DFT results

PBEsol ΔSCF on r2SCAN+rVV10 geometries run on hydroxylated hexagonal (wurtzite) ZnO(10-10) with terminal OH at 3.0, bridging OH at 3.0 and H2O at 3.0 per nm², Mo atom (in F6Mo; bonded to 6 F, and to O of the surface) of reacted MoF6 (turned into F6MoO (with O from the slab, on Zn)), adsorbed at a surface density of 0.75 × 10¹⁴ per cm² (remark: its lab check passed, but had no case like this; its calibration, in a metal, may not carry over; other products may be lower; less sure, as electrons probably drifted into a level that the hole pulls down; functionals disagree widely; less sure for a transition metal in a compound) finished: core-level Mo 3d5/2 binding energy (from the vacuum level of the adsorbate-free surface, calibrated to one measured line) = 237.96 eV
r2SCAN-D4//ωB97X-D3(BJ) run on gas-phase dissociative ionization e⁻ + Y(NH2)(OEt)2 → Y(OEt)2 + NH2⁺ + 2 e⁻ (remark: not checked against measurements) finished: thermochemical threshold energy at 0 K = 14.89 eV
transition-state theory on HSE06//r2SCAN+rVV10 with r2SCAN+rVV10's prefactor run on single Al adatom on monolayer WSe2 (remark: the same calculation in r2SCAN+rVV10 missed its lab check on barriers; the program warned about an electronic state; only a scale, as the barrier is under 3 kT) finished: rate per path of hopping in the easiest direction (250 °C) = 2e+11 s⁻¹, rate per path of hopping in the easiest direction (400 °C) = 3.9e+11 s⁻¹
r²SCAN run on intermetallic CuZn (space group Pm-3m), [111] tensile deformation with full transverse and shear relaxation finished: lowest phonon frequency (over a small supercell's wavevectors without the translations, negative if imaginary, at 2.5% tensile strain) = 0.64 THz